Simulation summary

According to r2SCAN+D3(BJ), As1 In2 Sb1 Se1 Te5 in No. 6 (biaxial ε∥ = +2%, (001) plane) (remark: doubtful) has a density of states within about 0.2 eV of the Fermi level of 0.204 states/eV per atom.
According to SCAN, C1 N2 Nb1 Ta1 V1 in No. 38 (under biaxial strain of +3% in the (010) plane, other dimensions fixed) has a density of states within about 0.4 eV of the Fermi level of 0.290 states/eV per atom.
At the revTPSS level, InGaAl2Sb4 in P1 (P1 order with 50% unlike pairs) (remark: doubtful: it includes the strain energy of another functional's geometry) shows a formation energy of -0.06 eV per atom.
According to HSEsol, Mn2 O4 Zn1 in No. 88 (remark: not the ground state) has a largest spin moment on one atom of 3.320 μB.